{"formula": "(101) surface of α-cristobalite SiO2 with 4.9 Q³ silanols/nm²", "case": "band of the C-C stretch of CH2 bonded to two C (mixed with the skeletal bend at CH2 bonded to two C; C-C stretch of CH2 bonded to C and N; one mode per cell) at the reacting site after the step O-H* + SiMe3(NC4H8) → O-SiMe2(NC4H8)* + CH4, cell covering 1.6 square nanometres", "xc": "DFT (PBEsol)", "remark": "such values missed their lab check in r2SCAN+rVV10; the product may have lower forms", "harmonic wavenumber [cm-1]": 899}